We ran r²SCAN on Y3Sc4 (space group Immm) and found that its average volume per atom is 28.6 Å^3/atom.

When the Zr-Ir-Zn compound Zr2IrZn (space group P2_1/m, monoclinic) is calculated with r²SCAN, the ρλ figure of merit along the worst transport axis is 32.7 ×10⁻¹⁶ Ω m².

We ran r²SCAN+rVV10 on Pb3CrO6 (space group Cmc21) and found that its electron effective mass m_n* (density of states) is 2.8 m₀, its CB effective density of states at 300 K is 1.2e+20 cm⁻³, its splitting between the lowest and second-lowest conduction bands is 0.02 eV, its hole effective mass m_h* is 6.2 m₀, its m_dh* is 8.4 m₀ and its valence band effective density of states N_v at 300 K is 6.1e+20 cm⁻³.

When the potassium gadolinium magnesium selenide KGdMgSe3 (space group Cmcm, orthorhombic) is calculated with r²SCAN+rVV10, the separation of the two highest valence bands in the VBM spin channel is 0.00 eV.

We ran r²SCAN on Ca2Pt3Ga (space group R-3m) and found that its electric field gradient V_zz at Ca is -0.13 ×10²¹ V/m², its electric field gradient asymmetry η at the calcium nucleus is 0.00, its magnitude of e²qQ/h at the Ca site is 0.132 MHz, its maximum calcium nuclear quadrupole resonance (NQR) frequency is 0.028 MHz, its electric field gradient V_zz at Ga is -5.92 ×10²¹ V/m² and its electric field gradient asymmetry η at the gallium nucleus is 0.00.

We ran r²SCAN on La2NiPtN (space group P4/mmm) and found that its average volume per atom is 19.7 Å^3/atom.

We ran r²SCAN on Cs2Pa3O8 (space group C2/m) and found that its distance between the nearest protactinium and oxygen atoms is 2.17 Å and its distance between the nearest cesium and oxygen atoms is 2.98 Å.

When the barium silver arsenide Ba3Ag4As4 (space group Immm, orthorhombic) is calculated with r²SCAN+rVV10, the PDOS(E_F) of barium 5d orbitals per eV per atom of Ba is 0.11, the PDOS(E_F) of silver 4d orbitals per eV per atom of Ag is 0.029, the PDOS(E_F) of arsenic 4s orbitals per eV per atom of As is 0.012 and the PDOS(E_F) of arsenic 4p orbitals per eV per atom of As is 0.17.